When RbCdClBr2 [P21/m] (-1.5% biaxial strain in the (001) plane) is calculated with r2SCAN meta-GGA, the cell volume per atom is 32.1 Å³/atom.
We ran PET-OMAD-S (machine-learned potential) on Rb2LiIrI5Br [Cm] and found that its cell volume per atom is 36.8 Å³/atom.
We ran GFN1-xTB (tight binding) on In4SbP3 [Pm-3m] and found that its cell volume per atom is 21.0 Å³/atom.
When Ga3InAs2Sb2 [#160] is calculated with DFT (PBEsol), the cell volume per atom is 27.0 Å³/atom.
We ran DFT-LDA on Pb2Zr [#63] and found that its cell volume per atom is 24.3 Å³/atom.
We ran r2SCAN meta-GGA on B2Al2P3Sb [R3m] and found that its cell volume per atom is 17.6 Å³/atom.
We ran DFT (PBEsol) on RhYC2 [#38] and found that its cell volume per atom is 13.0 Å³/atom.
We ran DFT (PBEsol) on Ta2ZrC [#65] and found that its cell volume per atom is 15.9 Å³/atom.
When AlMnIr2 [#123] is calculated with HSE03, the cell volume per atom is 13.9 Å³/atom.
When ZnK2MgF6 [#225] is calculated with PET-MAD-S 1.6 (machine-learned potential), the cell volume per atom is 12.9 Å³/atom.
When Mg5Se2Te3 [R3m] is calculated with Hartree-Fock, the cell volume per atom is 32.3 Å³/atom.
We ran r2SCAN+SOC on Hg3ZnSTe3 [Amm2] and found that its cell volume per atom is 30.9 Å³/atom.